Simulation summary

boundary diffusion of O in fcc Cu along the Σ11 (332)[1-10] symmetric tilt boundary
functional: r2SCAN meta-GGA
remark: this method missed its lab check
activation energy Q for diffusion parallel to [1-10], incl. any defect formation: 0.28 eV
activation energy Q for diffusion parallel to [11-3], incl. any defect formation: 1.24 eV
activation energy in the easiest direction minus the bulk value: -0.32 eV
ΔQ + E_seg for the direction of lowest activation energy, with ΔQ = Qgb − Q_bulk: -1.31 eV

Cl diffusion along the Σ9 (221)[1-10] symmetric tilt grain boundary in fcc Rh
functional: DFT (PBEsol)
remark: the same calculation in r2SCAN missed its lab check
activation energy Q for diffusion parallel to [1-10], incl. any defect formation: 1.13 eV
activation energy Q for diffusion parallel to [11-4], incl. any defect formation: 2.17 eV
activation energy in the easiest direction minus the bulk value: -2.05 eV
ΔQ + E_seg for the direction of lowest activation energy, with ΔQ = Qgb − Q_bulk: -3.25 eV

bulk diffusion of Cl in Ru
functional: DFT (PBEsol)
remark: the same calculation in r2SCAN missed its lab check
Q = E_f + Em (E_f = 0 if no defect must form): 4.08 eV

Th diffusion in fcc Ir (bulk)
functional: RPBE
remark: the same calculation in r2SCAN missed its lab check
Q = E_f + Em (E_f = 0 if no defect must form): 2.86 eV